Calculated properties

crystal  symmetry  case  theory  remark  result  experiment
Pd$_{2}$In$_{3}$  P$\bar{3}$m1, trigonal  [0001] axis strained uniaxially by +1.2%  r²SCAN  -  average DOS within approximately ±0.2 eV of the Fermi level 0.276 states/eV per atom; uniaxial stress (tension positive) 1.538 GPa  -
BaVNiAs2  I-4m2  -  LDA  -  average DOS within approximately ±0.2 eV of the Fermi level 0.531 states/eV per atom; spin polarisation of the electronic states near the Fermi level 63.01 %; maximum local spin moment 1.027 Bohr magnetons  -
Zr2MoRu  Fm-3m  -  HSE06  -  average DOS within approximately ±0.2 eV of the Fermi level 0.905 states/eV per atom; Fermi-surface average of v$_{F}$ 4.941 10⁵ m/s  -
MgZrAuPd  F$\bar{4}$3m, cubic  -  PBEsol+SOC  -  average DOS within approximately ±0.2 eV of the Fermi level 0.663 states/eV per atom; Fermi-surface average of v$_{F}$ 4.598 10⁵ m/s; G$_{H}$ 34.40 GPa; VRH-averaged elastic modulus E 95.09 GPa; elastic stiffness coefficient c$_{11}$ 164.6 GPa; elastic stiffness coefficient c$_{12}$ 119.1 GPa  -
ordered Sr$_{0.25}$Ca$_{0.75}$Ge  Cm, monoclinic  [100] axis strained uniaxially by -2%  HSE06  -  average DOS within approximately ±0.2 eV of the Fermi level 0.320 states/eV per atom; E$_{strain}$ 2.294 meV/atom; uniaxial stress (tension positive) -1.481 GPa  -
Pt4VMnTi2  Cmmm, No. 65  -  r²SCAN  -  average DOS within approximately ±0.2 eV of the Fermi level 0.634 states/eV per atom; spin polarisation of the electronic states near the Fermi level -9.18 %; maximum local spin moment 4.003 Bohr magnetons  -
β1-Cu$_{3}$Al  -  [001] axis strained uniaxially by +1%  HSE06  -  average DOS within approximately ±0.2 eV of the Fermi level 0.221 states/eV per atom; Fermi-surface average of v$_{F}$ 14.37 10⁵ m/s  -
ZrAgCu4  F-43m  -  HSE06  -  average DOS within approximately ±0.2 eV of the Fermi level 0.416 states/eV per atom  -
LaPdGaAl2  Imm2  -  r²SCAN  -  average DOS within approximately ±0.2 eV of the Fermi level 0.446 states/eV per atom; isotropically averaged Drude plasma energy 4.638 eV; direction-averaged ρλ 14.55 10⁻¹⁶ Ω m²  -
ZnNiSb2  P-3m1  on the lattice of AuNiSb2  HISS  -  average DOS within approximately ±0.2 eV of the Fermi level 0.310 states/eV per atom; Fermi-surface average of v$_{F}$ 7.773 10⁵ m/s  -
B2 PdAl  Pm-3m  +2.4% biaxial strain in the (001) plane  HISS  -  average DOS within approximately ±0.2 eV of the Fermi level 0.248 states/eV per atom; Fermi-surface average of v$_{F}$ 13.32 10⁵ m/s  -
K$_{2}$RuO$_{2}$F  P$\bar{3}$m1, trigonal  -  LDA  -  average DOS within approximately ±0.2 eV of the Fermi level 0.704 states/eV per atom; spin polarisation of the electronic states near the Fermi level -19.12 %; maximum local spin moment 0.276 Bohr magnetons  -
Ru$_{7}$Cu  Fm$\bar{3}$m, cubic  -  WC  doubtful  average DOS within approximately ±0.2 eV of the Fermi level 1.348 states/eV per atom  -
NbNi$_{2}$  P6/mmm, hexagonal  -  HSE06  -  average DOS within approximately ±0.2 eV of the Fermi level 0.861 states/eV per atom; Fermi-surface average of v$_{F}$ 4.842 10⁵ m/s; G$_{H}$ 21.02 GPa; VRH-averaged elastic modulus E 61.01 GPa; elastic stiffness coefficient c$_{11}$ 272.7 GPa; elastic stiffness coefficient c$_{12}$ 233.9 GPa  -
ScHf$_{2}$Pt$_{3}$  P4/mmm, tetragonal  -  HISS  -  average DOS within approximately ±0.2 eV of the Fermi level 0.390 states/eV per atom  -
W$_{2}$Ru$_{3}$Ir$_{3}$  Amm2, orthorhombic  -  HSE06  -  average DOS within approximately ±0.2 eV of the Fermi level 0.308 states/eV per atom  -
LaPtIrP$_{2}$  I$\bar{4}$m2, tetragonal  -  WC  -  average DOS within approximately ±0.2 eV of the Fermi level 0.666 states/eV per atom  -
MgSn  Pm$\bar{3}$m, cubic  lattice parameters set to InSn values  r²SCAN  -  average DOS within approximately ±0.2 eV of the Fermi level 0.490 states/eV per atom; isotropically averaged Drude plasma energy 9.606 eV; direction-averaged ρλ 7.743 10⁻¹⁶ Ω m²  -
dimanganese arsenide (Mn$_{2}$As)  P4/nmm, tetragonal  [100] axis strained uniaxially by +1%  GGA-PBEsol  -  average DOS within approximately ±0.2 eV of the Fermi level 0.608 states/eV per atom; spin polarisation of the electronic states near the Fermi level -28.07 %; maximum local spin moment 2.885 Bohr magnetons; E$_{strain}$ 0.208 meV/atom; uniaxial stress (tension positive) 0.562 GPa  unstrained Mn2As (tetragonal, P4/nmm): ordered moment 3.7 μB (powder, for Mn, Mn(I) site, neutron diffraction)
HfTiSe$_{2}$Te$_{2}$  P3m1, trigonal  +2% (0001) biaxial strain, out-of-plane dimension fixed  optB88-vdW  -  average DOS within approximately ±0.2 eV of the Fermi level 0.290 states/eV per atom; E$_{strain}$ 6.993 meV/atom; mean in-plane stress σ$_{∥}$ (positive = tensile) 2.136 GPa  -
VCrNi$_{8}$  P4/m, tetragonal  biaxial ε$_{∥}$ = -1.2%, (001) plane  r²SCAN  -  average DOS within approximately ±0.2 eV of the Fermi level 1.236 states/eV per atom; E$_{strain}$ 2.759 meV/atom; mean in-plane stress σ$_{∥}$ (positive = tensile) -3.426 GPa  -
tricopper silicide (Cu$_{3}$Si)  P4/mmm, tetragonal  -  LDA  -  average DOS within approximately ±0.2 eV of the Fermi level 0.253 states/eV per atom; Fermi-surface average of v$_{F}$ 8.669 10⁵ m/s  -
ScIrGa$_{5}$  P4/mmm, tetragonal  -  HSE06  -  average DOS within approximately ±0.2 eV of the Fermi level 0.253 states/eV per atom; G$_{H}$ 50.97 GPa; VRH-averaged elastic modulus E 132.0 GPa; elastic stiffness coefficient c$_{11}$ 205.0 GPa; elastic stiffness coefficient c$_{12}$ 30.58 GPa; elastic stiffness coefficient c$_{13}$ 78.00 GPa  -
Zr4ZnSn  I422  -  SCAN  -  average DOS within approximately ±0.2 eV of the Fermi level 1.025 states/eV per atom  -